Task: estimate the r²SCAN result for Pb<sub>7</sub>SSe<sub>4</sub>Te<sub>2</sub> in R-3m (-0.8% uniaxial strain parallel to [11-20]).
Answer: energy relative to the unstrained cell 0.348 meV/atom and uniaxial stress, positive in tension -0.446 GPa

Q: What does r²SCAN+rVV10 give for C20H16Br2 in P-1 (-1.6% biaxial strain in the (001) plane)?
A: The energy relative to the unstrained cell is 0.340 meV/atom and the mean in-plane stress, positive in tension is -0.393 GPa.

Q: What does r²SCAN give for LaTaN<sub>2</sub>O in Fmmm (+1.5% equibiaxial strain in (100))?
A: The energy relative to the unstrained cell is 8.909 meV/atom and the mean in-plane stress, positive in tension is 7.338 GPa.

Task: estimate the PET-MAD-S 1.6 (machine-learned potential) result for In<sub>5</sub>GaAlN<sub>7</sub> in R3m (-1.5% uniaxial strain parallel to [0001]).
Answer: energy relative to the unstrained cell 3.098 meV/atom and uniaxial stress, positive in tension -5.748 GPa

Task: estimate the r²SCAN result for CdSe in P42/mnm (+4.5% biaxial strain in the (100) plane) (remark: doubtful: two programs disagree under PBEsol).
Answer: energy relative to the unstrained cell 17.27 meV/atom

Q: What does PET-MAD-S 1.6 (machine-learned potential) give for Ca3Cu2O5 in Immm (+0.5% biaxial strain in the (010) plane)?
A: The energy relative to the unstrained cell is 0.451 meV/atom and the mean in-plane stress, positive in tension is 1.149 GPa.

Task: estimate the SevenNet-0 (machine-learned potential) result for Ca<sub>2</sub>MoO<sub>5</sub> in C2 (-0.75% equibiaxial strain in (001)).
Answer: energy relative to the unstrained cell 0.582 meV/atom and mean in-plane stress, positive in tension -0.809 GPa

Q: What does GFN1-xTB (tight binding) give for Cu<sub>6</sub>Sn in R-3m (+1.5% equibiaxial strain in (10-10))?
A: The energy relative to the unstrained cell is 1.392 meV/atom and the mean in-plane stress, positive in tension is 1.014 GPa.